First-principles data

| crystal | system | method | remark | result |
|---|---|---|---|---|
| the gas-phase protolysis PtF6 + HCOOH → Pt(HCOO)F5 + HF | - | transition-state theory with Eckart tunneling on PW6B95-D3(BJ)//ωB97X-D3(BJ) | the same calculation in ωB97M-V missed its lab check on rates; overstated, as the saddle lies below the reactants; strong spin-orbit coupling is left out | log₁₀ of the second-order rate constant (cm³ molecule⁻¹ s⁻¹) in the infinite-pressure limit at 100 °C -12.9; log₁₀ of the second-order rate constant (cm³ molecule⁻¹ s⁻¹) in the infinite-pressure limit at 200 °C -12.8; log₁₀ of the second-order rate constant (cm³ molecule⁻¹ s⁻¹) in the infinite-pressure limit at 300 °C -12.7; log₁₀ of the second-order rate constant (cm³ molecule⁻¹ s⁻¹) in the infinite-pressure limit at 400 °C -12.5 |
| gas-phase protonolysis Ni(acac)2 + HI → Ni(acac)I + Hacac | Hacac: acetylacetone (enol), acac: acetylacetonate | transition-state theory with Eckart tunneling on PBE0-D3(BJ)//ωB97X-D3(BJ) (ωB97X-V for some structures) | the same calculation in ωB97M-V missed its lab check on rates; a ground state's spin is unsure; overstated, as the saddle lies below the reactants | log₁₀ of the second-order rate constant (cm³ molecule⁻¹ s⁻¹) in the infinite-pressure limit at 100 °C -10.4; log₁₀ of the second-order rate constant (cm³ molecule⁻¹ s⁻¹) in the infinite-pressure limit at 200 °C -11.0; log₁₀ of the second-order rate constant (cm³ molecule⁻¹ s⁻¹) in the infinite-pressure limit at 300 °C -11.3; log₁₀ of the second-order rate constant (cm³ molecule⁻¹ s⁻¹) in the infinite-pressure limit at 400 °C -11.6 |
| gas-phase protolytic ligand exchange between Al(CH$_3$)$_2$Cl and CH$_3$C(O)OH forming Al(CH$_3$C(O)O)(CH$_3$)$_2$ and HCl | - | transition-state theory with Eckart tunneling on CCSD(T)//ωB97X-D3(BJ) | the same calculation in ωB97M-V missed its lab check on rates; overstated, as the saddle lies below the reactants | log₁₀ of the second-order rate constant (cm³ molecule⁻¹ s⁻¹) in the infinite-pressure limit at 100 °C -12.4; log₁₀ of the second-order rate constant (cm³ molecule⁻¹ s⁻¹) in the infinite-pressure limit at 200 °C -12.8; log₁₀ of the second-order rate constant (cm³ molecule⁻¹ s⁻¹) in the infinite-pressure limit at 300 °C -13.1; log₁₀ of the second-order rate constant (cm³ molecule⁻¹ s⁻¹) in the infinite-pressure limit at 400 °C -13.2 |
| gas-phase ligand exchange Rh(acac)(cod) + SiH(CH3)3 → RhH(cod) + Si(CH3)3(OC(CH3)(CHC(CH3)(O))) | acac: acetylacetonate, cod: 1,5-cyclooctadiene | transition-state theory with Eckart tunneling on PW6B95-D3(BJ)//ωB97X-D3(BJ) | not checked against measurements | log₁₀ of the second-order rate constant (cm³ molecule⁻¹ s⁻¹) in the infinite-pressure limit at 100 °C -28.1; log₁₀ of the second-order rate constant (cm³ molecule⁻¹ s⁻¹) in the infinite-pressure limit at 200 °C -25.5; log₁₀ of the second-order rate constant (cm³ molecule⁻¹ s⁻¹) in the infinite-pressure limit at 300 °C -23.8; log₁₀ of the second-order rate constant (cm³ molecule⁻¹ s⁻¹) in the infinite-pressure limit at 400 °C -22.6 |
| the gas-phase protolysis WOCl3F + HF → WOCl2F2 + HCl | - | transition-state theory with Eckart tunneling on r2SCAN-D4//ωB97X-D3(BJ) | the same calculation in ωB97M-V missed its lab check on rates | log₁₀ of the second-order rate constant (cm³ molecule⁻¹ s⁻¹) in the infinite-pressure limit at 100 °C -15.0; log₁₀ of the second-order rate constant (cm³ molecule⁻¹ s⁻¹) in the infinite-pressure limit at 200 °C -14.6; log₁₀ of the second-order rate constant (cm³ molecule⁻¹ s⁻¹) in the infinite-pressure limit at 300 °C -14.4; log₁₀ of the second-order rate constant (cm³ molecule⁻¹ s⁻¹) in the infinite-pressure limit at 400 °C -14.2 |
| ligand-exchange pathway from SiF(CH$_3$)$_3$ + Al(CH$_3$)$_3$ to Si(CH$_3$)$_4$ + Al(CH$_3$)$_2$F in the gas phase | - | transition-state theory with Eckart tunneling on PW6B95-D3(BJ)//ωB97X-D3(BJ) | not checked against measurements | log₁₀ of the second-order rate constant (cm³ molecule⁻¹ s⁻¹) in the infinite-pressure limit at 100 °C -24.6; log₁₀ of the second-order rate constant (cm³ molecule⁻¹ s⁻¹) in the infinite-pressure limit at 200 °C -22.5; log₁₀ of the second-order rate constant (cm³ molecule⁻¹ s⁻¹) in the infinite-pressure limit at 300 °C -21.2; log₁₀ of the second-order rate constant (cm³ molecule⁻¹ s⁻¹) in the infinite-pressure limit at 400 °C -20.2 |
| gas-phase ligand exchange Rh(EtCp)(CO)2 + AlCl3 → RhCl(CO)2 + Al(EtCp)Cl2 | - | transition-state theory with Eckart tunneling on r2SCAN-D4//ωB97X-D3(BJ) | not checked against measurements; in ωB97M-V at 300 °C it's limited by the products' separation, so only an upper bound | log₁₀ of the second-order rate constant (cm³ molecule⁻¹ s⁻¹) in the infinite-pressure limit at 100 °C -29.3; log₁₀ of the second-order rate constant (cm³ molecule⁻¹ s⁻¹) in the infinite-pressure limit at 200 °C -24.9; log₁₀ of the second-order rate constant (cm³ molecule⁻¹ s⁻¹) in the infinite-pressure limit at 300 °C -22.0; log₁₀ of the second-order rate constant (cm³ molecule⁻¹ s⁻¹) in the infinite-pressure limit at 400 °C -19.9 |
| gas-phase abstraction Ti(N(CH3)2)2Cl2 + H → Ti(N(CH3)2)2Cl + HCl | - | transition-state theory with Eckart tunneling on PBE0-D3(BJ)//ωB97X-D3(BJ) | not checked against measurements; a lower saddle may exist | log₁₀ of the second-order rate constant (cm³ molecule⁻¹ s⁻¹) in the infinite-pressure limit at 100 °C -14.9; log₁₀ of the second-order rate constant (cm³ molecule⁻¹ s⁻¹) in the infinite-pressure limit at 200 °C -14.1; log₁₀ of the second-order rate constant (cm³ molecule⁻¹ s⁻¹) in the infinite-pressure limit at 300 °C -13.6; log₁₀ of the second-order rate constant (cm³ molecule⁻¹ s⁻¹) in the infinite-pressure limit at 400 °C -13.2 |
| protonolysis reaction Rh(CH$_2$CHCH$_2$)$_3$(g) + CH$_3$SH(g) → Rh(CH$_2$CHCH$_2$)$_2$(CH$_3$S)(g) + CH$_3$CHCH$_2$(g) | - | transition-state theory with Eckart tunneling on PBE0-D3(BJ)//ωB97X-D3(BJ) | the same calculation in ωB97M-V missed its lab check on rates | log₁₀ of the second-order rate constant (cm³ molecule⁻¹ s⁻¹) in the infinite-pressure limit at 100 °C -16.0; log₁₀ of the second-order rate constant (cm³ molecule⁻¹ s⁻¹) in the infinite-pressure limit at 200 °C -15.8; log₁₀ of the second-order rate constant (cm³ molecule⁻¹ s⁻¹) in the infinite-pressure limit at 300 °C -15.7; log₁₀ of the second-order rate constant (cm³ molecule⁻¹ s⁻¹) in the infinite-pressure limit at 400 °C -15.6 |
| the gas-phase ligand exchange WBr5 + SiH2Cl2 → WBr4Cl + SiH2BrCl | - | transition-state theory with Eckart tunneling on PBE0-D3(BJ)//ωB97X-D3(BJ) | not checked against measurements; strong spin-orbit coupling is left out | log₁₀ of the second-order rate constant (cm³ molecule⁻¹ s⁻¹) in the infinite-pressure limit at 100 °C -23.8; log₁₀ of the second-order rate constant (cm³ molecule⁻¹ s⁻¹) in the infinite-pressure limit at 200 °C -22.1; log₁₀ of the second-order rate constant (cm³ molecule⁻¹ s⁻¹) in the infinite-pressure limit at 300 °C -20.9; log₁₀ of the second-order rate constant (cm³ molecule⁻¹ s⁻¹) in the infinite-pressure limit at 400 °C -20.1 |
| the gas-phase ligand exchange GaH2(C2H5) + SiH4 → GaH3 + SiH3CH2CH3 | - | transition-state theory with Eckart tunneling on CCSD(T)//ωB97X-D3(BJ) | not checked against measurements; its basis overbinds saddles with such heavy atoms, so the barrier is probably too low | log₁₀ of the second-order rate constant (cm³ molecule⁻¹ s⁻¹) in the infinite-pressure limit at 100 °C -29.7; log₁₀ of the second-order rate constant (cm³ molecule⁻¹ s⁻¹) in the infinite-pressure limit at 200 °C -26.3; log₁₀ of the second-order rate constant (cm³ molecule⁻¹ s⁻¹) in the infinite-pressure limit at 300 °C -24.0; log₁₀ of the second-order rate constant (cm³ molecule⁻¹ s⁻¹) in the infinite-pressure limit at 400 °C -22.4 |
| gas-phase silyl group transfer between NiCl$_2$ and SiHCl$_3$ producing Ni(SiCl$_3$)Cl and HCl | - | transition-state theory with Eckart tunneling on CCSD(T)//ωB97X-D3(BJ) (ωB97X-V for some structures) | not checked against measurements; a large T1 diagnostic; needs a change of spin, so may be far slower; another path, which needs no crossing of spins, may set the rate; its basis overbinds saddles with such heavy atoms, so the barrier is probably too low | log10 k (k in cm³ molecule⁻¹ s⁻¹, 100 °C, singlet path, high-pressure limit) -18.9; log10 k (k in cm³ molecule⁻¹ s⁻¹, 200 °C, singlet path, high-pressure limit) -17.7; log10 k (k in cm³ molecule⁻¹ s⁻¹, 300 °C, singlet path, high-pressure limit) -16.9; log10 k (k in cm³ molecule⁻¹ s⁻¹, 400 °C, singlet path, high-pressure limit) -16.4 |